Crystal & Symmetry & Method & Result \\
\hline
CsKRb$_2$S$_4$ & C2, no. 5 & GW (G0W0 from HSE06) & calculated E$_{gap}$ 4.55 eV \\
BNi$_4$P & P4/mmm, no. 123 & r²SCAN & heat of formation -0.37 eV/atom \\